Simulation summary

Compound; Space group; Case; Functional; Remark; Total energy with respect to the Cm-ordered phase [meV/atom]
AgCd2AlSe4; P1; P1 order with 54% unlike pairs; DFT-HSE06; -; 13.72
ordered InAs0.5P0.5; Pmn21; -; DFT-PBEsol; -; -0.988
Co2NiIr2Al5; P-1; C2/m order; HSEsol; doubtful: it includes the strain energy of another functional's geometry; -5.768
ZrTi3B2; P1; P1 order with 46% unlike pairs; OFR2; doubtful: it includes the strain energy of another functional's geometry; 1.698